Calculated properties

With TPSS, we obtain for lutetium(III) telluride in R3̄c, rhombohedral (remark: doubtful: the result may have an error that comes from the set-up or the analysis) an electron effective mass of 0.38 m_e.
Calculations on the lithium tantalum niobium oxide Li₂TaNbO₆ in C2, monoclinic with revPBE (remark: doubtful) yield an electron effective mass of 4.69 m_e.
With GLLB-SC, we obtain for moschelite (mercury(I) iodide) in I4/mmm, tetragonal an electron effective mass of 0.20 m_e.
With GLLB-SC, we obtain for CsGeI₂Br in Pmmm, orthorhombic (+2% uniaxial strain along [100], other dimensions held) (remark: doubtful) an electron effective mass of 0.25 m_e.
Calculations on the yttrium scandium indium nitride YScInN₃ in P3m1, trigonal with DFT-PBE yield an electron effective mass of 0.48 m_e.
Calculations on Al6P5As in P3m1 with PW91 yield an electron effective mass of 0.35 m_e.
Calculations on Ge₃C₅ in P4̄3m, cubic with DFT-PBE yield an electron effective mass of 0.34 m_e.
With PW91, we obtain for wurtzite gallium(III) phosphide in P6₃mc, hexagonal (+1.5% uniaxial strain along [1-100], other dimensions held) an electron effective mass of 0.18 m_e. When unstrained GaP (zincblende, F-43m) is measured, the electron mass is 0.35 m_e.
With DFT-PBEsol, we obtain for GeSiO₄ in Cmmm, orthorhombic (+2% uniaxial strain along [100]) an electron effective mass of 0.32 m_e.
With DFT-PBE, we obtain for SrHgPI in Pmm2, orthorhombic (remark: doubtful) an electron effective mass of 0.32 m_e.
Calculations on the scandium aluminum nitride ScAlN₂ in P4/mmm, tetragonal (-1.5% biaxial strain in the (100) plane) with DFT-PBE yield an electron effective mass of 0.23 m_e.
Calculations on Sc₂GeSiO₇ in Cm, monoclinic (+2.4% biaxial strain in the (010) plane, other dimensions held) with DFT-PBE yield an electron effective mass of 2.64 m_e.
Calculations on YSc2Ga2N5 in R3m with DFT-r2SCAN yield an electron effective mass of 0.45 m_e.
Calculations on LaScO3 in P3m1 with SCAN yield an electron effective mass of 1.72 m_e.
Calculations on SbAlO3 in P4mm (at 2 GPa) with rev-vdW-DF2 yield an electron effective mass of 0.33 m_e.
With mBJ, we obtain for calcium chromate in I4₁/amd, tetragonal (+1.5% biaxial strain in the (001) plane, other dimensions held) an electron effective mass of 2.48 m_e.
Calculations on the cesium rubidium tantalum oxide Cs₂RbTaO₈ in I4̄2m, tetragonal (+2% biaxial strain in the (001) plane) with DFT (LDA) yield an electron effective mass of 1.15 m_e.
Calculations on the tin cadmium oxide SnCdO₂ in P4mm, tetragonal (on the lattice of SnZnO2) with PBE+D3(BJ) yield an electron effective mass of 0.34 m_e.
Calculations on tin tetrafluoride in I4/mmm, tetragonal (-0.8% biaxial strain in the (001) plane) with r2SCAN+D3(BJ) yield an electron effective mass of 0.56 m_e.
Calculations on cubic Ca₃NAs with DFT-PBEsol yield an electron effective mass of 0.23 m_e.
With DFT-r2SCAN, we obtain for LaMnPO in P4/nmm, tetragonal (at 4 GPa) (remark: doubtful) an electron effective mass of 3.38 m_e.
With rev-vdW-DF2, we obtain for W₄S₃Se₄Te in Cm, monoclinic (remark: doubtful) an electron effective mass of 0.55 m_e.
Calculations on the magnesium zinc oxide Mg₂Zn₃O₅ in R3̄m, rhombohedral (at 3 GPa) with DFT (LDA) yield an electron effective mass of 0.29 m_e.
With DFT-PBE, we obtain for TiSiO4 in P-3m1 an electron effective mass of 1.27 m_e.
Calculations on high quartz (silicon dioxide) (-2.4% biaxial strain in the (0001) plane) with DFT-PBEsol yield an electron effective mass of 0.53 m_e. In experiments on SiO2 (amorphous), the electron mass is 0.5 m_e (film, tunnelling effective mass, thermally grown thin oxide, Fowler-Nordheim tunnelling).
With DFT-PBE, we obtain for Zn₂Ge₂AsP₃ in C2, monoclinic (at 4.5 GPa) (remark: doubtful) an electron effective mass of 0.23 m_e.
With DFT-r2SCAN, we obtain for an isolated sheet of tungsten molybdenum oxide WMoO₆ (+2% biaxial strain in its plane) an electron effective mass of 0.71 m_e.
Calculations on SnSiO₄ in C222₁, orthorhombic (-1% biaxial strain in the (001) plane) with DFT-PBEsol yield an electron effective mass of 0.52 m_e.
Calculations on Li2BiNbO6 in R-3 with DFT-PBE yield an electron effective mass of 0.96 m_e.
Calculations on lithium aluminum bromide in Cmmm, orthorhombic with DFT (LDA) yield an electron effective mass of 0.31 m_e.
With DFT-r2SCAN, we obtain for PbSrTi2O6 in P4mm (on the lattice of BaSrTi2O6) (remark: doubtful) an electron effective mass of 0.74 m_e.
Calculations on the indium gallium aluminum nitride In₃Ga₂AlN₆ in Cm, monoclinic with DFT (LDA) yield an electron effective mass of 0.08 m_e.